Simulation summary

When Ag2 In2 Se3 Te1 (C2) is calculated with PBE0+SOC, the calculated widest gap near the Fermi level is 1.496 eV and the calculated gap between filled and empty levels is 1.496 eV. We ran DFT (PBEsol) on Co3 Ni1 Pt1 (Cm) and found that its net magnetic moment is 1.20 μB/atom. When As2 Ga1 In4 P3 (Imm2) is calculated with DFT (PBEsol), the bulk modulus is 64 GPa. When Ga5P2Sb3 (Imm2) is calculated with DFT (PBEsol), the shear modulus (Hill average) is 37.77 GPa, the Young's modulus (Hill average) is 94.13 GPa, the Poisson's ratio (Hill average) is 0.246, the Vickers hardness (empirical estimate) is 5.703 GPa, the longitudinal speed of sound in a polycrystal is 4.647 km/s and the transverse speed of sound in a polycrystal is 2.697 km/s. We ran DFT (PBEsol) on a (010)-oriented Mo1 N1 Ta1 surface (Cm) (5.9 Å slab) and found that its work function is 4.01 eV. When InGaAsP (P1) is calculated with MACE-MPA-0 (machine-learned potential), the bulk modulus is 55 GPa. When Al5 As1 P1 Sb3 (Imm2) is calculated with hybrid DFT (HSE06), the volume is 26.1 Å³/atom. When a two-dimensional crystal of C1 Nb1 Se2 Ta1 (P3m1) (1 monolayer) is calculated with MS-B86bl (remark: doubtful), the density of states within about 0.2 eV of the Fermi level is 0.223 states/eV per atom.